| compound | symmetry | case | functional | remark | result | measured |
|---|---|---|---|---|---|---|
| Ti₂TaCo₃ intermetallic | P4/mmm, no. 123 | Nb-for-Ti substitution, 1 in 8 | HSE06 hybrid DFT | doubtful: it includes the strain energy of another functional's geometry | substitution energy E_sub 1.5 eV | - |
| Cu8Ti2Pt | C2/m | - | DFT (PBEsol) | - | electronic density of states near the Fermi level (within about 0.4 eV) 0.642 states/eV per atom; DOS spin polarization near E_F 3.66 %; largest local spin magnetic moment μ_spin 0.229 Bohr magnetons; excess enthalpy over a mechanical mixture of C2/m Cu₈Ti₃ and C2/m Cu₈Pt₃ -0.765 meV atom⁻¹ | - |
| Al₆C₃N₂ | R3̄m, no. 166 | Rh-for-Al substitution (next to 1 N), 1 in 24 | r2SCAN meta-GGA | doubtful: the moment doesn't fit the electron count, so bands are partly filled on this k-mesh | computed maximum bandgap in the neighbourhood of the Fermi energy 1.131 eV; computed E_gap (HOMO-LUMO) 0.000 eV | - |
| (010)-oriented MgHg₂SSe₂ surface | Cmc2₁, no. 36 | 10.9 Å film | HSE06 hybrid DFT | - | computed lowest direct bandgap 1.827 eV | - |
| (010)-oriented HgZn₃STe₃ surface | Amm2, no. 38 | 21.2 Å film | mBEEF | - | E_vac − E_CBM 5.1 eV | - |
| BaPd6Si4 | P-6m2 | - | MS1 | - | electronic density of states near the Fermi level (within about 0.4 eV) 0.396 states/eV per atom | - |
| W₃MoSe₄Te₄ | P6̄m2, no. 187 | - | HSE06 hybrid DFT | - | computed maximum bandgap in the neighbourhood of the Fermi energy 0.851 eV; computed E_gap (HOMO-LUMO) 0.851 eV | - |
| HfPdCu | P4/nmm | neutral Pd-on-Hf antisite, 24-atom cell, from the pure elements | r²SCAN+D3(BJ)-ATM | doubtful: it includes the strain energy of another functional's geometry | E_f 1.9 eV | - |
| copper mercury tin telluride Cu₂HgSnTe₄ | I4̄2m, no. 121 | Fe-for-Cu substitution, 1 in 8 | r²SCAN+rVV10 | doubtful: the moment doesn't fit the electron count, so bands are partly filled on this k-mesh | computed E_gap (HOMO-LUMO) 0.000 eV | - |
| cubic KTaO₃ | - | W-for-K substitution, 1 in 8 | RS-DDH | doubtful: the moment doesn't fit the electron count, so bands are partly filled on this k-mesh | computed maximum bandgap in the neighbourhood of the Fermi energy 2.310 eV; computed E_gap (HOMO-LUMO) 0.000 eV; total magnetic moment per cell 3.75 Bohr magnetons; largest local spin magnetic moment μ_spin 2.984 Bohr magnetons | undoped KTaO3 (cubic perovskite, Pm-3m): band gap 3.57 eV (electroreflectance) |
| praseodymium chromium oxide PrCrO₄ | I4₁/amd, no. 141 | - | PBEsol+SOC | - | electronic density of states near the Fermi level (within about 0.4 eV) 1.201 states/eV per atom; largest local spin magnetic moment μ_spin 1.725 Bohr magnetons; largest magnitude of the atomic orbital moment μ_L 1.622 Bohr magnetons | - |
| Pt₃Ag₂ intermetallic | - | (0001) thin film, about 12 Å thick | r²SCAN-L | - | electronic density of states near the Fermi level (within about 0.2 eV) 0.561 states/eV per atom | - |
| YIn3 | C2/m | - | r2SCAN meta-GGA | - | electronic density of states near the Fermi level (within about 0.4 eV) 0.394 states/eV per atom | - |
| iridium nickel selenide IrNiSe₄ | C2/m, no. 12 | - | HSEsol | - | electronic density of states near the Fermi level (within about 0.4 eV) 0.296 states/eV per atom | - |
| Cr2Ni9Sn | P4/mmm | neutral Sn vacancy, 48-atom cell | r2SCAN meta-GGA | - | electronic density of states near the Fermi level (within about 0.4 eV) 1.090 states/eV per atom; DOS spin polarization near E_F 15.10 %; total magnetic moment per cell 31.62 Bohr magnetons; largest local spin magnetic moment μ_spin 2.704 Bohr magnetons | - |
| Cu2ZnSnS4 | I-4 | Au substituting for Sn, 1 in 4 | r2SCAN meta-GGA | - | lattice parameter a 5.416 angstrom; unit-cell parameter c 10.72 angstrom; avg. dopant–NN distance (4 neighbors) 2.426 angstrom; atomic volume change ΔΩ/Ω_0 -0.896 % | - |